| formula | symmetry | functional | remark | energy of mixing ΔE_mix (reference states: MgAg2Cu and MgCd2Cu, both in space group I4/mmm) [meV per atom] |
|---|---|---|---|---|
| orthorhombic MgCdAgCu | F222, No. 22 | HSE | doubtful: the cell and its end members may not have kept one structure | -26.45 |